DFT results

SevenNet-l3i5+D3(BJ) (machine-learned potential) gives ordered SrZr₀.₅Ti₀.₅O₃ (Amm2) (at p = 6 GPa) a volume of 13 Å³/atom. revPBE predicts that NaBr (sodium bromide) (P6₃/mmc) (initialized in the wurtzite phase) has an E_f of -1.7 eV per atom. Experimentally, NaBr (cubic, Fm-3m) has a formation enthalpy of -361 kJ/mol (298 K).